First-principles data

Compound  Symmetry  System  Theory  Remark  Result
gas-phase dissociative electron attachment e⁻ + SiH2(OMe)2 → SiH(OMe)2⁻ + H  -  -  B2GP-PLYP-D3(BJ)//ωB97X-D3(BJ)  not checked against measurements  thermodynamic energy threshold E_thr at 0 K 2.79 eV
O-substituted N site in an a-HfO2 layer stack contacted by TiN(001) electrodes  -  4.2 Å deep in the electrode from interface 1, site with 6 Ti nearest neighbours, areal density 8.6×10¹³ cm⁻²  r²SCAN  one site in one model; only its sign was checked against measurements  change in electron barrier height, ΔΦB,n (positive = higher EWF) 0.00 eV
clean RuAl(110)  -  surface Ru atom (bonded to 6 Al and 4 Ru, and to O of the adsorbate; 0.1 Å above the adsorbate-free surface's top heavy atom) beside intact adsorbed WOCl4, adsorbed at a surface density of 1.00 × 10¹⁴ per cm²  PBEsol ΔSCF on r²SCAN+rVV10 geometries  its lab check passed, but had no case like this; at best metastable, as a reacted form is lower  ΔBE(Ru 3d5/2) vs. the substrate peak 0.04 eV
CH2C(O)O* + O* → CHC(O)O* + OH* on Rh(111)  -  -  rev-vdW-DF2  -  stretched C-H bond length in the TS geometry (bond breaking) 1.50 Å; dTS(H-O), forming bond 1.15 Å; abs(ν_imag) at the TS, rigid slab 1200 cm^-1; net adsorbate charge at the transition state from Bader analysis -1.26 e; ΔZPE‡ (forward) -0.18 eV
Pt(111) without adsorbates  -  one impact of a neutral 14.3 eV Xe atom, 45° off-normal incidence, aimed along a line 1.53 Å from one top-layer Pt atom and 1.54 Å from another, substrate temperature 0 K, depths relative to the highest substrate atom, negative above it  r²SCAN molecular dynamics  one trajectory, not a mean  substrate kinetic energy Ek at 1.3 fs 0.00 eV; substrate kinetic energy Ek at 16.5 fs 0.00 eV; substrate kinetic energy Ek at 30.6 fs 0.00 eV; substrate kinetic energy Ek at 44.8 fs 0.00 eV; substrate kinetic energy Ek at 59 fs 0.01 eV; substrate kinetic energy Ek at 73.6 fs 0.07 eV
β-Si3N4(0001) with 6.0 F and 6.0 NH per nm², after adsorbing 2.7 HF per nm²  -  1.50 nm² cell  r²SCAN+rVV10  a rebuilt layer, which a real surface needn't reach  broken back-bond count per simulation cell 3
corundum (aluminum oxide)  -  C at an interstitial site (C_i), N↑ − N↓ equivalent to 1 μB at q = +3 and 0 μB at q = +2  HISS  the same atoms are lower as another defect; such values missed their lab check  vertical emission energy for recombination of a conduction band electron with the defect in charge state +3 3.46 eV; vertical excitation energy from the defect level to the CBM, initial charge state +2 9.02 eV; vertical emission energy for radiative capture of a hole by the defect in charge state +2 0.42 eV; Franck-Condon photoionization energy for hole release from charge +3 5.99 eV
surface reaction NHN_ads → N2_ads + H_ads on single-crystal Ir(111)  -  -  harmonic transition-state theory on rev-vdW-DF2  this method missed its lab check on barriers; the saddle is mainly another motion than the bond's breaking  log10 k_fwd (s⁻¹) at 200 °C 7.1; log10 k_fwd (s⁻¹) at 300 °C 8.3; log10 k_fwd (s⁻¹) at 400 °C 9.1; base-10 logarithm of the per-site reverse rate constant in s⁻¹ at 300 °C and unit coverages -2.4
two-atom system of uncharged B and Sn in free space  -  lowest potential curve found, separated-atom asymptote set to zero  scalar-relativistic CCSD(T)  not checked against measurements  interaction energy at a separation of 0.4 Å 993.9 eV; interaction energy at a separation of 0.45 Å 737.3 eV; interaction energy at a separation of 0.5 Å 557.4 eV; interaction energy at a separation of 0.6 Å 321.0 eV; interaction energy at a separation of 0.7 Å 188.4 eV; interaction energy at a separation of 0.8 Å 114.6 eV
amorphous In-Ga-Zn oxide (In:Ga:Zn = 2:3:1)  -  O atom (bonded to 2 In and 1 Ga; 3.88 Å from the defect) at interstitial H (charge -1; as a hydroxyl; nearest metals Ga at 2.3 Å, Ga at 2.4 Å, Ga at 2.5 Å, In at 2.5 Å and In at 2.8 Å)  r²SCAN  such values missed their lab check; a learned potential made the glass; it may ionize in a larger cell; metals trap two of the electrons, and in HSE06 such forms are almost never as stable as charge +1  ¹⁷O quadrupolar coupling constant C_Q 4.97 MHz; electric field gradient asymmetry parameter 0.63
6-cation-layer unsupported (112) slab of anatase TiO2 (space group I41/amd)  -  biaxial strain ε = +2%, bare surfaces  PBEsol on r²SCAN+rVV10 geometries  not checked against measurements  γ_surf (mean of both faces, relative to the equally strained crystal) 0.81 J/m^2; magnitude of the vacuum-level offset between the two faces 0.00 eV
cadmium telluride (CdTe)  #216  shear plane (111), shear direction [11-2], remaining stresses zero  HSE06 on r²SCAN geometries  the same calculation in r2SCAN missed its lab check; a rough estimate, from a coarse k-mesh; another distortion may set in much earlier  estimated ideal shear strength (ISS) at the peak strain from r2SCAN 2.40 GPa
gallium nitride (GaN)  -  Pd at an interstitial site (Pd_i)  HSE  a lower state may be missing; this method missed its lab check on levels  PL band width W(300 K) for electron capture by the +1 state 0.57 eV
reaction Mo((CH3)3CN)2(N(CH3)2)2* → Mo(CH3C(CH2)(CH3)N)((CH3)3CN)(N(CH3)2)2* + H* on Mo(110) precovered with 4.6 H per nm²  -  periodic surface cell of 1.75 square nanometres  harmonic transition-state theory on RPBE//rev-vdW-DF2  may be too fast, as any rise to the separated fragments isn't counted  log10 k_fwd (s⁻¹) at 200 °C 3.8; log10 k_fwd (s⁻¹) at 300 °C 5.4; log10 k_fwd (s⁻¹) at 400 °C 6.4; decadic logarithm of the reactive sticking coefficient at 300 °C in the absence of blocking by the layer -15.6
(101) surface of α-cristobalite SiO2 with a single-silanol density of 4.9 nm⁻²  -  adsorbed product of the step Hf-O-H* + SiCl4 → Hf-O-SiCl3* + HCl (earlier: HfCl4 binds at O-H and loses Cl as HCl, then H2O replaces the grafted group's Cl with OH, releasing HCl (three times)), adsorbed at a surface density of 0.61 × 10¹⁴ per cm²  r²SCAN on r²SCAN+rVV10 geometries  the product may have lower forms  vacuum level (VL) shift due to the adsorbate, referenced to the adsorbate-free surface -0.15 eV
the gas-phase dissociative electron attachment e⁻ + RuH → Ru + H⁻  -  -  B2GP-PLYP-D3(BJ)//ωB97X-D3(BJ)  not checked against measurements; an atom's spin-orbit lowering may be too small  thermodynamic energy threshold E_thr at 0 K 2.02 eV
4H-silicon carbide  -  K replacing Si (KSi), site 2a, first coordination shell 4 × C, average site–C distance 1.88 Å  HSE  -  PL band width W(300 K) for electron capture by the 0 state 0.45 eV
InGaZnO4 (amorphous, low density, 5.53 g/cm³)  -  O atom (bonded to 1 Ga and 2 Zn at 1.82 to 1.90 Å), undefected host, quenched structure no. 6  HSE06 on r²SCAN geometries  such values missed their lab check; a learned potential made the glass  ¹⁷O quadrupolar coupling constant C_Q 4.30 MHz
substrate-free MoS2 monolayer with sulfur vacancies on 1/16 of its top-face S sites and adsorbed H2O  -  molecular adsorption, coverage 0.72 nm⁻²  RPA@PBEsol//r²SCAN+rVV10  not checked against measurements  electronic adsorption energy ΔE_ads, exothermic negative -0.13 eV
gas-phase dissociative ionization e⁻ + Ag(CNMe) → Ag + CNMe⁺ + 2 e⁻  -  CNMe: methyl isocyanide  PBE0-D3(BJ)//ωB97X-D3(BJ)  not checked against measurements  thermodynamic energy threshold E_thr at 0 K 11.50 eV
gas-phase dissociative electron attachment e⁻ + Si(NMe2)3(OEt) → Si(NMe2)2(OEt)⁻ + NMe2  -  -  B2GP-PLYP-D3(BJ)//ωB97X-D3(BJ)  not checked against measurements  thermodynamic energy threshold E_thr at 0 K 3.22 eV
one Pb atom on free-standing monolayer 1H-WS2 with one W vacancy  -  -  rev-vdW-DF2 on r²SCAN+rVV10 geometries  the same calculation in r2SCAN+rVV10 missed its lab check  E_ads at the most favorable site, referenced to the isolated atom, positive for binding 3.43 eV; saddle-point energy for permeation relative to the free atom -1.86 eV; relative energy of the deepest site (zero: adatom on pristine sheet) -2.44 eV; ΔETS for passing through the sheet (ref. adatom on pristine sheet) -0.87 eV
β-Ga2O3  C2/m  interstitial N, net spin 1 μB at charge +2 and 2 μB at charge +1, in a metastable form at charge +2  HISS + one-dimensional multiphonon theory with HSE06 coupling  other routes probably dominate; depends on where the coupling is taken; such values missed their lab check badly, and real capture can be far faster  electron capture cross-section σn at 300 K via direct multiphonon emission, defect charge q = +2 before capture 8.2e-20 cm²
a-SiOₓ (x = 1.75, Si40O70 model)  -  reaction Si-Si + H2O → Si-OH + H-Si of one molecule with one Si-Si bond, mean of representative bonds, n = 3  r²SCAN+rVV10  this method missed its lab check on reaction energies; the glass is a bond-switching model; many such bonds gave no path  ΔEr with respect to the isolated gas molecule and the empty glass host (exothermic if < 0) -0.36 eV